Computed values

When hafnium-site tantalum neighboring hafnium-site indium in monoclinic HfO2 [P2_1/c] (in its lowest form at each charge) is calculated with HSE06 hybrid DFT (remark: not checked against measurements), the hydrostatic strain-induced shift in formation energy for charge state q = 0 at ΔV/V = -1.5% is -18 meV, the hydrostatic strain-induced shift in formation energy for charge state q = 0 at ΔV/V = +1.5% is 14 meV, the change in defect formation energy at -2% biaxial strain in the (001) plane for charge state 0 is -90 meV, the change in defect formation energy at +2% biaxial strain in the (001) plane for charge state 0 is 48 meV, the ΔE^f (q = 0, σ ∥ [100], ε = -1%) is -9 meV and the ΔE^f (q = 0, σ ∥ [100], ε = +1%) is 7 meV.